Task: estimate the r2SCAN molecular dynamics result for one impact of a neutral 35 eV Ar atom on Si(100)-(2×1) with F-saturated dimers (1 F on each dimer Si) (incident along the normal, aimed at a point 0.1 Å from the highest atom, which is F, on a line that passes 0.11 Å from F 1.5 Å above the top and 0.60 Å from Si at the top, slab at 0 K) (remark: one trajectory, not a mean).
Answer: max. Ar depth relative to the highest host atom (positive below, negative above) -1.05 angstrom, distance of closest approach between the projectile and any F atom 1.41 angstrom, distance of closest approach between the projectile and any Si atom 2.65 angstrom, maximum recoil energy of any Si target atom 14.11 eV and maximum recoil energy of any F target atom 16.62 eV

Q: What does r2SCAN molecular dynamics give for one impact of a neutral 25 eV Ar atom on β-Si$_{3}$N$_{4}$(0001) with 6.0 F per nm² alongside 6.0 NH per nm² (incident along the normal, aimed at a point 0.1 Å from the highest Si atom, on a line that passes 0.93 Å from F 1.1 Å above the top and 0.10 Å from Si 0.1 Å below the top, slab at 0 K) (remark: one trajectory, not a mean)?
A: The max. Ar depth relative to the highest host atom (positive below, negative above) is -1.22 angstrom, the distance of closest approach between the projectile and any F atom is 1.68 angstrom, the distance of closest approach between the projectile and any H atom is 2.07 angstrom, the distance of closest approach between the projectile and any N atom is 2.08 angstrom, the distance of closest approach between the projectile and any Si atom is 1.80 angstrom and the maximum recoil energy of any Si target atom is 1.92 eV.

Task: estimate the r2SCAN molecular dynamics result for one impact of a neutral 35 eV Ar atom on bare a-Al$_{2}$O$_{3}$ surface (incident along the normal, aimed at a point 0.1 Å from the highest atom, which is O, on a line that passes 0.10 Å from O at the top and 1.49 Å from Al 0.5 Å below the top, slab at 0 K) (remark: one trajectory, not a mean; a learned potential made the glass).
Answer: max. Ar depth relative to the highest host atom (positive below, negative above) 0.56 angstrom, distance of closest approach between the projectile and any Al atom 1.91 angstrom and distance of closest approach between the projectile and any O atom 1.49 angstrom

Task: estimate the r2SCAN molecular dynamics result for one impact of a neutral 25 eV Ar atom on clean TiN(100) (incident along the normal, on a line that passes 1.08 Å from N at the top and 1.12 Å from Ti 0.2 Å below the top, slab at 0 K) (remark: one trajectory, not a mean).
Answer: max. Ar depth relative to the highest host atom (positive below, negative above) -0.67 angstrom, distance of closest approach between the projectile and any N atom 1.83 angstrom, distance of closest approach between the projectile and any Ti atom 1.68 angstrom, maximum recoil energy of any Ti target atom 6.97 eV and maximum recoil energy of any N target atom 3.11 eV